DFT results

[MACE-MPA-0 (machine-learned potential)] CMn2Zn (space group No. 160): formation enthalpy = -0.12 eV atom⁻¹
[PET-OMat-S (machine-learned potential)] BaCa3Sr4Cd8 (space group R3m): formation enthalpy = -0.22 eV atom⁻¹
[DFT-PBEsol] Ba2Sb4Sn2Sr (space group No. 12): formation enthalpy = -0.70 eV atom⁻¹
[DFT-r2SCAN] AtBaH (space group No. 129): formation enthalpy = -1.45 eV atom⁻¹